Rb₂MgI₃Cl [Immm, No. 71]
functional: DFT-PBEsol
Voigt–Reuss–Hill shear modulus: 6.37 GPa
modulus of elasticity (Hill average): 16.93 GPa
highest Γ-point phonon frequency of the simulation cell: 263.9 cm⁻¹
polycrystalline Poisson's ratio ν (Hill average): 0.330
longitudinal sound speed in the polycrystalline material: 2.552 km/s
transverse acoustic velocity v_T in polycrystalline form: 1.285 km/s

Rb₃SeO₄F [P4̄3m, No. 215]
functional: SevenNet-0 (machine-learned potential)
lowest zone-centre optic mode frequency (negative when imaginary): 30.75 cm⁻¹

TiRu3C [Pm-3m], on the lattice of ZrRu3C
functional: SOGGA
lowest zone-centre optic mode frequency (negative when imaginary): 96.57 cm⁻¹

Re₃S₂SeTe₃ [Cm, No. 8], at a pressure of 6 GPa
functional: r²SCAN+D3(BJ)
DOS near E_F (about ±0.2 eV): 0.419 states/eV per atom

2H-SnS₂, biaxial ε_∥ = -1.5%, (0001) plane
functional: r²SCAN+rVV10
calculated bandgap: 1.78 eV
lab value: SnS2 (P-3m1): band gap = 2.2 eV (n-type)

MgZn4S4Se [R3m], +3% biaxial strain in the (0001) plane
functional: PET-OMat-S (machine-learned potential)
volume: 22.3 A^3/atom

YHfSbO₆ [P312, No. 149]
functional: DFT-PBEsol
remark: doubtful
direction-averaged hole mass m_h (harmonic mean): 2.751 m_e

La2CoNi5Cu4 [Cmmm]
functional: hybrid DFT (HSE06)
remark: doubtful: it includes the strain energy of another functional's geometry
mixing energy relative to LaNi₃Cu₂ and LaCo₃Cu₂ in the P6/mmm structure: -40.06 meV per atom

zircon-type HfSiO₄, strained +3% in shear between [110] and [001]
functional: PET-MAD-S 1.6 (machine-learned potential)
strain energy per atom: 3.481 meV per atom
shearing stress (τ): 3.453 GPa

LaRu₂RhB₂ [Cmmm, No. 65]
functional: DFT (r2SCAN)
λ: 0.502
electronic mean free path at T = 300 K: 5.473 nm

Pb2HgZnS4 [P3m1]
functional: HISS
calculated minimum vertical band gap: 1.857 eV
direction-averaged hole mass m_h (harmonic mean): 0.393 m_e

Cu₄Si₂S₄TeSe [Cm, No. 8]
functional: SevenNet-0 (machine-learned potential)
transverse acoustic velocity v_T in polycrystalline form: 2.092 km/s
elastic Debye temperature θ_D: 259.2 K

InLaYAl [F-43m]
functional: SCAN
DOS near E_F (about ±0.2 eV): 0.444 states/eV per atom
⟨v_F⟩: 4.910 10⁵ m/s

WMoRu₃Ir₃ [Amm2, No. 38]
functional: hybrid DFT (HSE06)
calculated bandgap: 0.00 eV

La₂InGe [P4/mmm, No. 123]
functional: DFT-PBEsol
lowest zone-centre optic mode frequency (negative when imaginary): 65.92 cm⁻¹

Ni₅Pb [R32, No. 155]
functional: SevenNet-0 (machine-learned potential)
volume: 12.8 A^3/atom